Formula	Symmetry	Case	Functional	Result
tetragonal SrHfPt	P4/nmm	(102) slab, top layer Pt, then Sr and Hf	r2SCAN	vacuum work function 2.89 eV
α-quartz GeO2	P3121	F incorporated on the O sublattice	PBE0	ε(+1/-1) − Ev 4.64 eV